Computed values

Q: What does DFT (r2SCAN) give for an O atom (bonded to 1 In, 1 Ga and 1 Zn; to 1 In, 1 Ga and 2 Zn without the defect; 2.60 Å from the defect) at an O vacancy holding two H (charge +2; as one H on metal and a hydroxyl; the missing O was bonded to 1 In, 1 Ga and 1 Zn; nearest metals Zn at 1.9 Å, Ga at 2.0 Å, In at 2.5 Å, Ga at 2.7 Å and Ga at 3.1 Å) in a-InGaZnO4 (remark: not checked against measurements; a learned potential made the glass; without the cell's charged background, about 0.2 eV higher per unit of positive charge; with the core hole its sign may differ)?
A: The initial-state O 1s core-level binding energy shift relative to the O average in the defect-free film is 0.44 eV and the initial-state contribution to the O 1s binding energy shift, referenced to the same atom with no defect present is -0.30 eV.